Computed values

compound & symmetry & case & functional & remark & A$_{iso}$(⁶⁹Ga) [MHz] & axial hyperfine coupling constant b of ⁶⁹Ga (with A∥ = a + 2b) [MHz] \\
\hline
wurtzite GaN & P63mc & Li on Ga's site next to Si on Ga's site, charge +1, spin 1, about C1 symmetry, nucleus: Ga with 4 N at 1.93 to 1.98 Å, 1.94 Å from the atom with the most spin & HSE06 & the isotropic part lacks core polarization & -58.5 & 1.05 \\